Simulation summary

formula	space group	system	method	result
BiSF	P63mc	(11-20) surface, 8.1 Å film	HISS	calculated band gap 3.2 eV
triclinic Ta3NbO6 (tantalum niobium oxide)	P-1, no. 2	-	GGA-PBEsol	formation energy -2.5 eV/atom